gaseous CoO(OH)2, name: dihydroxooxocobalt by ωB97M-V//ωB97X-D3(BJ) -> contribution of oxygen 2p atomic orbitals to the molecular orbital holding the excess electron in the relaxed anion 91 %, contribution of cobalt 3d atomic orbitals to the molecular orbital holding the excess electron in the relaxed anion 7 %, root-mean-square radius of the excess electron's orbital at the optimized anion geometry 1.2 Å
gaseous ClO, name: chlorine monoxide by ωB97M-V//ωB97X-D3(BJ) -> contribution of oxygen 2p atomic orbitals to the molecular orbital holding the excess electron in the relaxed anion 75 %, contribution of chlorine 3p atomic orbitals to the molecular orbital holding the excess electron in the relaxed anion 22 %, root-mean-square radius of the excess electron's orbital at the optimized anion geometry 1.3 Å
gaseous AsO2H, name: hydridodioxoarsenic by ωB97M-V//ωB97X-D3(BJ) -> contribution of oxygen 2p atomic orbitals to the molecular orbital holding the excess electron in the relaxed anion 50 %, contribution of arsenic 4p atomic orbitals to the molecular orbital holding the excess electron in the relaxed anion 24 %, contribution of arsenic 4s atomic orbitals to the molecular orbital holding the excess electron in the relaxed anion 12 %, contribution of hydrogen 1s atomic orbitals to the molecular orbital holding the excess electron in the relaxed anion 9 %, share of the attached electron's orbital in the relaxed anion not accounted for by the isolated atoms' occupied shells 5 %, root-mean-square radius of the excess electron's orbital at the optimized anion geometry 1.7 Å
gaseous NO3, name: the neutral radical of the nitrato ligand by ωB97M-V//ωB97X-D3(BJ) -> contribution of oxygen 2p atomic orbitals to the molecular orbital holding the excess electron in the relaxed anion 100 %, root-mean-square radius of the excess electron's orbital at the optimized anion geometry 1.5 Å
gaseous ClO3, name: chlorine trioxide by ωB97M-V//ωB97X-D3(BJ) -> contribution of oxygen 2p atomic orbitals to the molecular orbital holding the excess electron in the relaxed anion 72 %, contribution of chlorine 3p atomic orbitals to the molecular orbital holding the excess electron in the relaxed anion 13 %, contribution of chlorine 3s atomic orbitals to the molecular orbital holding the excess electron in the relaxed anion 8 %, share of the attached electron's orbital in the relaxed anion not accounted for by the isolated atoms' occupied shells 7 %, root-mean-square radius of the excess electron's orbital at the optimized anion geometry 1.6 Å
gaseous MeNO2, name: nitromethane by ωB97M-V//ωB97X-D3(BJ) -> contribution of oxygen 2p atomic orbitals to the molecular orbital holding the excess electron in the relaxed anion 53 %, contribution of nitrogen 2p atomic orbitals to the molecular orbital holding the excess electron in the relaxed anion 32 %, contribution of hydrogen 1s atomic orbitals to the molecular orbital holding the excess electron in the relaxed anion 5 %, share of the attached electron's orbital in the relaxed anion not accounted for by the isolated atoms' occupied shells 6 %, root-mean-square radius of the excess electron's orbital at the optimized anion geometry 1.6 Å
gaseous MnOCl, name: chlorooxomanganese by ωB97M-V//ωB97X-D3(BJ) -> contribution of oxygen 2p atomic orbitals to the molecular orbital holding the excess electron in the relaxed anion 82 %, contribution of manganese 3d atomic orbitals to the molecular orbital holding the excess electron in the relaxed anion 10 %, share of the attached electron's orbital in the relaxed anion not accounted for by the isolated atoms' occupied shells 7 %, root-mean-square radius of the excess electron's orbital at the optimized anion geometry 1.3 Å
gaseous FeOCl2, name: dichlorooxoiron by ωB97M-V//ωB97X-D3(BJ) -> contribution of oxygen 2p atomic orbitals to the molecular orbital holding the excess electron in the relaxed anion 88 %, contribution of iron 3d atomic orbitals to the molecular orbital holding the excess electron in the relaxed anion 6 %, contribution of chlorine 3p atomic orbitals to the molecular orbital holding the excess electron in the relaxed anion 5 %, root-mean-square radius of the excess electron's orbital at the optimized anion geometry 1.2 Å
gaseous AsO2F, name: fluorodioxoarsenic by ωB97M-V//ωB97X-D3(BJ) -> contribution of oxygen 2p atomic orbitals to the molecular orbital holding the excess electron in the relaxed anion 54 %, contribution of arsenic 4s atomic orbitals to the molecular orbital holding the excess electron in the relaxed anion 18 %, contribution of arsenic 4p atomic orbitals to the molecular orbital holding the excess electron in the relaxed anion 16 %, contribution of fluorine 2p atomic orbitals to the molecular orbital holding the excess electron in the relaxed anion 6 %, share of the attached electron's orbital in the relaxed anion not accounted for by the isolated atoms' occupied shells 6 %, root-mean-square radius of the excess electron's orbital at the optimized anion geometry 1.7 Å
gaseous IO, name: iodine monoxide by ωB97M-V//ωB97X-D3(BJ) -> contribution of oxygen 2p atomic orbitals to the molecular orbital holding the excess electron in the relaxed anion 70 %, contribution of iodine 5p atomic orbitals to the molecular orbital holding the excess electron in the relaxed anion 27 %, root-mean-square radius of the excess electron's orbital at the optimized anion geometry 1.6 Å
gaseous SnOI, name: iodooxotin by ωB97M-V//ωB97X-D3(BJ) -> contribution of oxygen 2p atomic orbitals to the molecular orbital holding the excess electron in the relaxed anion 60 %, contribution of iodine 5p atomic orbitals to the molecular orbital holding the excess electron in the relaxed anion 19 %, contribution of tin 5s atomic orbitals to the molecular orbital holding the excess electron in the relaxed anion 11 %, contribution of tin 5p atomic orbitals to the molecular orbital holding the excess electron in the relaxed anion 6 %, root-mean-square radius of the excess electron's orbital at the optimized anion geometry 2.1 Å
gaseous PO2(OH), name: hydroxodioxophosphorus by ωB97M-V//ωB97X-D3(BJ) -> contribution of oxygen 2p atomic orbitals to the molecular orbital holding the excess electron in the relaxed anion 42 %, contribution of phosphorus 3s atomic orbitals to the molecular orbital holding the excess electron in the relaxed anion 22 %, contribution of phosphorus 3p atomic orbitals to the molecular orbital holding the excess electron in the relaxed anion 21 %, share of the attached electron's orbital in the relaxed anion not accounted for by the isolated atoms' occupied shells 12 %, root-mean-square radius of the excess electron's orbital at the optimized anion geometry 1.7 Å
gaseous H2NO, name: aminoxyl radical by ωB97M-V//ωB97X-D3(BJ) -> contribution of oxygen 2p atomic orbitals to the molecular orbital holding the excess electron in the relaxed anion 72 %, contribution of nitrogen 2p atomic orbitals to the molecular orbital holding the excess electron in the relaxed anion 19 %, root-mean-square radius of the excess electron's orbital at the optimized anion geometry 1.3 Å
gaseous SO3, name: sulfur trioxide by ωB97M-V//ωB97X-D3(BJ) -> contribution of oxygen 2p atomic orbitals to the molecular orbital holding the excess electron in the relaxed anion 54 %, contribution of sulfur 3p atomic orbitals to the molecular orbital holding the excess electron in the relaxed anion 19 %, contribution of sulfur 3s atomic orbitals to the molecular orbital holding the excess electron in the relaxed anion 16 %, share of the attached electron's orbital in the relaxed anion not accounted for by the isolated atoms' occupied shells 11 %, root-mean-square radius of the excess electron's orbital at the optimized anion geometry 1.6 Å
gaseous Sn(O)Me, name: methyloxotin by ωB97M-V//ωB97X-D3(BJ) -> contribution of oxygen 2p atomic orbitals to the molecular orbital holding the excess electron in the relaxed anion 58 %, contribution of carbon 2p atomic orbitals to the molecular orbital holding the excess electron in the relaxed anion 12 %, contribution of tin 5s atomic orbitals to the molecular orbital holding the excess electron in the relaxed anion 11 %, contribution of tin 5p atomic orbitals to the molecular orbital holding the excess electron in the relaxed anion 10 %, share of the attached electron's orbital in the relaxed anion not accounted for by the isolated atoms' occupied shells 5 %, root-mean-square radius of the excess electron's orbital at the optimized anion geometry 2.0 Å
gaseous PO2F, name: fluorodioxophosphorus by ωB97M-V//ωB97X-D3(BJ) -> contribution of oxygen 2p atomic orbitals to the molecular orbital holding the excess electron in the relaxed anion 38 %, contribution of phosphorus 3s atomic orbitals to the molecular orbital holding the excess electron in the relaxed anion 24 %, contribution of phosphorus 3p atomic orbitals to the molecular orbital holding the excess electron in the relaxed anion 21 %, contribution of fluorine 2p atomic orbitals to the molecular orbital holding the excess electron in the relaxed anion 6 %, share of the attached electron's orbital in the relaxed anion not accounted for by the isolated atoms' occupied shells 12 %, root-mean-square radius of the excess electron's orbital at the optimized anion geometry 1.6 Å